First-principles data

1. aluminium monoselenide, atomically thin sheet, -1% in-plane biaxial strain: MACE-MPA-0 (machine-learned potential) (remark: without LO-TO splitting) ω_max(Γ) 424 cm^-1